DFT results

## diamond-cubic Ge, substitutional Cd dopant (CdGe), at the measured lattice, charge -1, spin 1/2, about Cs symmetry, nucleus: Ge with 3 Ge at 2.41 to 2.45 Å and 1 Cd at 2.52 Å, 4.12 Å from the atom with the most spin, mean of 2 alike
HSE06 results
remark: probably depends on the cell's size; sensitive to the k-mesh; the isotropic part lacks core polarization
isotropic component of the germanium-73 hyperfine tensor: -5.66 MHz
anisotropic ⁷³Ge hyperfine coupling constant b (A∥ = a + 2b): -2.44 MHz